1. In2Sb2Te3Se3, isolated sheet: DFT (PBE) mixing energy relative to isostructural InSbTe3 and InSbSe3 sheets 17.69 meV/atom
2. In2Sb2Te5Se, isolated sheet: PET-OMat-S+D3(BJ) (machine-learned potential) mixing energy relative to isostructural InSbTe3 and InSbSe3 sheets 18.81 meV/atom